Simulation summary

La2Ni2I [P-6m2, #187]; r2SCAN+rVV10; shortest Ni–Ni bond length 2.37 Å; d_NN(La–Ni) 3.00 Å; d_NN(La–I) 3.49 Å
Ta5V5Ge6 [Amm2]; DFT-r2SCAN; shortest V–V bond length 2.47 Å; d_NN(V–Ge) 2.51 Å; d_NN(Ta–Ge) 2.60 Å